DFT results

Calculations on HfCl4 adsorbed on the hydroxylated bixbyite Y2O3 (111) surface (3.1 bridging OH nm⁻²) (adsorbed without dissociation, 0.52/nm²) with r2SCAN+rVV10 (remark: at best metastable, as a reacted form is lower in r2SCAN+rVV10; a bond of the surface opens) yield a net Bader charge on the adsorbate of -0.37 e and a vacuum level shift on adsorption of 1.32 eV.
Calculations on an I interstitial (I_i) in Cu (space group No. 225) (most stable site, I takes a site of Cu and pushes that atom out, I next to 13 Cu, host Cu displaced off the lattice sites) with DFT (r2SCAN) yield a shortest I-Cu distance of 2.68 Å and a distance of I from the nearest ideal Cu site (a vacated one) of 0.04 Å.
Calculations on the reaction O-GaMe2* + O → O-GaMe(CH2)* + OH (hydrogen abstraction by a radical; following O-H* + GaMe3 → O-GaMe2* + CH4; the grafted Ga is bonded to one O and one OH of the surface) on low-cristobalite SiO2(101) carrying 4.9 single (Q³) SiOH groups per 100 Å² (lateral cell size 1.63 nm²) with r2SCAN+rVV10 (remark: not checked against measurements) yield a reaction energy (from the separated reactants to the separated products) of -0.20 eV, a reaction energy (from the separated reactants to the adsorbed products, before desorption) of -0.53 eV and a desorption energy of the gaseous product of 0.33 eV.
Calculations on S on O's site in alpha-Al2O3 (space group R-3c) (with the pure elements as reservoirs) with rev-vdW-DF2 with HSE06 band edges (remark: not checked against measurements) yield a formation energy with Fermi level in mid gap of 7.02 eV and a most stable charge with Fermi level in mid gap of 0.00 e.
Calculations on an isolated 0.95 nm thick (11-20) slab of Ru (space group No. 194) (7 monolayers) with PBEsol on rescaled r2SCAN geometries (remark: not checked against measurements) yield an excess energy over the bulk crystal (0 K) of 0.689 eV/atom and an excess energy per nominal surface area (0 K) of 3.91 J/m².
Calculations on an overlayer of NH on the N-terminated (10-11) surface of ε-TaN (lateral cell area: 1.12 nm²) with RPBE//rev-vdW-DF2 (remark: not checked against measurements; the surface itself rearranges; a forced packing, past saturation) yield a mean formation energy per adsorbate (16.1 per nm², against NH3(g) and H2(g)) of 1.02 eV and a mean formation energy per adsorbate (17.0 per nm², against NH3(g) and H2(g)) of 1.13 eV.
Calculations on interstitial Rh in amorphous Ta36Si14N50 (seeded in the largest open-volume sites and relaxed, site-averaged) with PBEsol on r2SCAN geometries (remark: not checked against measurements; a learned potential made the glass; the glass settled further at some sites) yield a solution energy (against bulk Rh) of -0.30 eV.
Calculations on gaseous AlMe2(NH3) (name: amminedimethylaluminium) with r2SCAN-D4//ωB97X-D3(BJ) (remark: not checked against measurements) yield a vertical ionization energy of 5.95 eV, an adiabatic ionization energy of 5.00 eV, a vertical electron affinity of 0.06 eV, an adiabatic electron affinity of 0.18 eV and an anion vertical detachment energy of 0.35 eV.
Calculations on a Ru atom (bonded to 10 C) of gaseous bis(ethylcyclopentadienyl)ruthenium (Ru(EtCp)2) (in the isolated-molecule limit) with r2SCAN on r2SCAN+rVV10 geometries yield a Bader charge of Ru (ground state) of 0.59 e and a Bader charge of Ru (with the core hole, counting its charge) of 0.37 e.
With r2SCAN+rVV10, we obtain for NH3 adsorbed on bare TiN(111), ending in Ti (coverage 1.08 per nm², intact) (remark: the slab's magnetism is unchecked; the slab's magnetism is probably much exaggerated) a deformation energy of the surface of 0.06 eV, a deformation energy of the adsorbate of 0.00 eV, an interaction energy of the deformed adsorbate and surface of -1.26 eV, a nonlocal dispersion term of the adsorption energy of -0.15 eV, a zero-point energy change on adsorption of 0.09 eV and a highest harmonic wavenumber of the adsorbate of 3516 cm-1.
With scalar-relativistic ωB97M-V, we obtain for the nitrogen–palladium neutral-atom pair in isolation (lowest potential curve found, separated-atom asymptote set to zero) (remark: not checked against measurements) an interaction energy (1.6 Å apart) of -1.073 eV.
With harmonic transition-state theory on rev-vdW-DF2, we obtain for O* + NH2* → OH* + NH* on Si-terminated CoSi2(111) (remark: this method missed its lab check on barriers; a lower minimum lies just before the saddle) a log10 of the forward rate constant in s⁻¹ (200 °C, per site at unit coverages) of 8.2, a log10 of the forward rate constant in s⁻¹ (300 °C, per site at unit coverages) of 9.3 and a log10 of the forward rate constant in s⁻¹ (400 °C, per site at unit coverages) of 10.1.
With DFT (r2SCAN), we obtain for a Fe substitutional (Fe_Mo) in Mo (space group No. 229) a relaxation volume (216-site supercell) of -2.9 Å³, a distance from the defect atom to the nearest Mo atom of 2.73 Å, a Bader charge of the Fe defect atom of 0.02 e and a local magnetic moment of the Fe defect atom along the cell's of 2.90 μB.
Calculations on an O atom (neighbours Zn at 1.92 Å (which has 4 O), In at 2.03 Å (6 O), In at 2.13 Å (6 O); 3.4 Å from the defect) at an O vacancy (charge 0; the missing O was bonded to 2 In and 2 Zn; nearest metals In at 1.3 Å, In at 1.8 Å, Zn at 2.3 Å, Zn at 2.7 Å and Ga at 3.5 Å) in amorphous In-Ga-Zn oxide (In:Ga:Zn = 2:1:1) with r2SCAN with a full core hole (remark: such values missed their lab check; a learned potential made the glass; includes a lasting rearrangement of the glass) yield a shift of the onset of the O K-edge absorption (relative to the same atom without the defect) of -0.52 eV and a shift of the centroid of the O K-edge absorption (relative to the same atom without the defect) of -0.05 eV.
Calculations on gaseous IrI(CO)3 (name: tricarbonyliodoiridium) with ωB97M-V//ωB97X-D3(BJ) (remark: not checked against measurements) yield a vertical ionization energy of 8.64 eV, an adiabatic ionization energy of 8.58 eV and an adiabatic electron affinity of 1.71 eV.
With ωB97M-V//ωB97X-D3(BJ), we obtain for the gas-phase dissociative ionization e⁻ + Hmmp → CH3OCH2C(CH3)OH⁺ + CH3 + 2 e⁻ (parent molecule: 1-methoxy-2-methyl-2-propanol) a thermochemical threshold energy at 0 K of 9.48 eV.
Calculations on the reaction H2O* + O* → 2 OH* on Si-terminated tetragonal MoSi2(112) precovered with 14.5 O per nm² (1.24 nm² cell) with harmonic transition-state theory on rev-vdW-DF2 (remark: this method missed its lab check on clean surfaces' barriers; the surface itself rearranges; the layer has a lower arrangement that the search missed; the layer rearranges into a lower form than its reference; may include a further rebuilding of the surface) yield a log10 of the forward rate constant in s⁻¹ (200 °C, per site at unit coverages) of 11.8, a log10 of the forward rate constant in s⁻¹ (300 °C, per site at unit coverages) of 12.0 and a log10 of the forward rate constant in s⁻¹ (400 °C, per site at unit coverages) of 12.2.
Calculations on a Ta interstitial (Ta_i) in tetragonal PbTiO3 (space group No. 99) with DD-RSH-CAM (remark: a lower state may be missing; a less sure level; an unsure finite-size correction; the guest may have taken a host atom's site; this method missed its lab check on levels) yield an emission width at 300 K (hole capture at charge +4) of 0.68 eV.
With rev-vdW-DF2//r2SCAN+rVV10, we obtain for adsorbate-free Rh(100) (A = 1.15 nm² per surface cell) a work function of 5.38 eV.
With r2SCAN ΔSCF on r2SCAN+rVV10 geometries, we obtain for a Si atom (bonded to 3 C and N) of intact adsorbed SiMe3(NMe2) on unpassivated silicon (100) in the p(2×2) tilted-dimer structure (surface coverage 0.85 nm⁻²) (remark: its lab check passed, but had no case like this) a core-level Si 2p3/2 binding energy (from the vacuum level of the adsorbate-free surface, calibrated to one measured line) of 106.70 eV, a core-level Si 2p3/2 binding-energy shift (relative to the substrate's own line) of 2.45 eV, an initial-state part of the Si 2p3/2 shift (relative to the substrate's own line) of 0.90 eV and a final-state (screening) part of the Si 2p3/2 shift (relative to the substrate's own line) of 1.55 eV.
With r2SCAN+rVV10//rev-vdW-DF2, we obtain for the reaction Cu(hfac)2* → Cu(hfac)* + hfac* on Al-terminated θ-CuAl2(001) precovered with 15.9 Al per nm² (1.83 nm² cell, hfac: hexafluoroacetylacetonate) (remark: the same calculation in rev-vdW-DF2 missed its lab check on clean surfaces' barriers; it may split as it lands) an activation barrier from the adsorbed reactant of 0.12 eV.
Calculations on an O atom (bonded to 1 Ga and 2 Zn; 3.74 Å from the defect) at interstitial H (charge +1; as a hydroxyl; nearest metals Ga at 2.5 Å, Zn at 2.7 Å, Zn at 2.7 Å, In at 2.8 Å and Zn at 2.8 Å) in a-InGaZnO4 (cooling rate 3 K/ps) with DFT (r2SCAN) (remark: such values missed their lab check; a learned potential made the glass) yield a quadrupole coupling C_Q of ¹⁷O of 3.75 MHz and a field-gradient asymmetry η of 0.31.
Calculations on the fourth transition state in the aqueous cleavage of the Ge-O bond of GeF3-OGe(OH)3 (a cluster model of GeO2) by HCl (3 further explicit waters, etchant at 1 mol/L, its parts already together, associative path; at this point: H transfer) with ωB97M-V/SMD//B3LYP-D4 yield a Ge-O Wiberg bond order (bond to the leaving group) of 0.36, an intrinsic atomic orbital charge on the central Ge of 1.69 e and an intrinsic atomic orbital charge on the leaving O of -0.77 e.
Calculations on the gas-phase dissociation Ga(allyl)Me⁺ → Ga(allyl)⁺ + CH3 with ωB97M-V//ωB97X-D3(BJ) (remark: not checked against measurements) yield a dissociation energy at 0 K of 2.52 eV.
Calculations on the titanium–lutetium neutral-atom pair in isolation (Lu → Ti (at rest), vs. E_lab, classical scattering on the repulsive part of V(r), lowest state found) with scalar-relativistic r2SCAN (remark: not checked against measurements) yield a nuclear stopping cross section (at 466 eV) of 626 eV Å², a nuclear stopping cross section (at 1397 eV) of 1200 eV Å², a nuclear stopping cross section (at 4655 eV) of 2260 eV Å² and a nuclear stopping cross section (at 13966 eV) of 3620 eV Å².
With HSE06 on r2SCAN geometries, we obtain for an O atom (neighbours In at 2.03 Å (which has 4 O), In at 2.15 Å (5 O), In at 2.26 Å (6 O); 2.08 Å from the defect) at an O vacancy holding one H (charge 0; as H on metal; the missing O was bonded to 3 In and 1 Zn; nearest metals Zn at 2.1 Å, In at 2.1 Å, In at 2.2 Å, In at 2.4 Å and In at 3.4 Å) in amorphous ternary oxide containing indium and zinc in a mole ratio of 5 to 1 (remark: not checked against measurements; a learned potential made the glass; it may ionize in a larger cell; this form is never the stable one in HSE06) an isotropic ¹⁷O hyperfine coupling of -38.8 MHz, a principal ¹⁷O hyperfine value (smallest in size) of -25.1 MHz, a principal ¹⁷O hyperfine value (middle in size) of -25.4 MHz and a principal ¹⁷O hyperfine value (largest in size) of -65.8 MHz.
Calculations on the gas-phase reaction GaH2(OtBu) → GaH + tBuOH with PBE0-D3(BJ) (remark: not checked against measurements) yield a reaction enthalpy at 298 K of 124.7 kJ/mol and a reaction entropy at 298 K and 1 bar of 144 J/(mol K).
With ωB97M-V//r2SCAN+rVV10, we obtain for the reaction MoO2Cl2 → MoO2Cl* + Cl* on native oxide of molybdenum, modeled as amorphous MoO3 with 4.1 OH per nm² (slab cell with a surface area of 1.46 nm²) (remark: r2SCAN+rVV10 missed its lab check on barriers; a lower path may exist; from a constrained structure, not a true saddle; one patch of a glass that a learned potential made) an activation barrier (from the adsorbed state) of 0.35 eV and a transition-state energy (relative to the separated reactants) of -0.34 eV.
Calculations on the aqueous cleavage of the Si-H bond of Si(OSiH3)(SiH3)(OH)-H (a cluster model of silicon with oxygen) by HF2⁻ (3 further explicit waters, etchant at 1 mol/L, associative path) with r2SCAN-D4/SMD//B3LYP-D4 (remark: this method missed its lab check; the change with temperature is unreliable) yield a log10 of the Eyring rate per bond in s⁻¹ (80 °C, 1 mol/L of etchant) of 5.6.
Calculations on Sb-doped Si3Ge (P-4m2, 0.694% of Si sites substituted, 2.5×10²⁰ cm⁻³) (ordered alloy, periodic array of neutral dopants, site beside 2 Si and 2 Ge, at the undoped r2SCAN lattice, site symmetry mm2, no spin-orbit coupling) with LAK on r2SCAN geometries (remark: the same calculation in HSE06 missed its lab check; another form is close in energy, and other methods may prefer it) yield an optical effective mass (undoped host with as many electrons in rigid bands) of 0.450 m_e and a unscreened plasma energy (undoped host with as many electrons in rigid bands) of 0.877 eV.
With ωB97X-D3(BJ), we obtain for gaseous ZnEt(vinyl) (name: ethyl(vinyl)zinc) a zero-point energy of 2.897 eV.
Calculations on the gas-phase reaction NbH(NMe2)4 → Nb(NMe2)3 + HNMe2 with r2SCAN-D4//PBE0-D3(BJ) (remark: not checked against measurements; the saddle lies below the separated products; the products need a change of spin) yield an activation enthalpy at 298 K (one step) of 150.4 kJ/mol.